DFT results

crystal  system  method  O displacement from the ideal lattice site [Å]
AlSb (aluminum antimonide)  point defect O_Sb, defect charge +1, O relaxes away from the ideal site  r²SCAN  0.94